an O vacancy with added 2 F near the interface of amorphous SiO2 on amorphous InGaZnO4 (model 2) (in the amorphous InGaZnO4, 6.6 Å away from interface 1) was studied in r²SCAN (remark: one site in one model; a nearby site is lower; a lower state of another sort isn't counted; a lower structure may be missing; not checked against measurements), where its binding energy (positive if bound) relative to 2 separate atoms of interstitial F 7.0 Å into the amorphous InGaZnO4 (Fermi level at the VBM of amorphous InGaZnO4) equals 3.63 eV.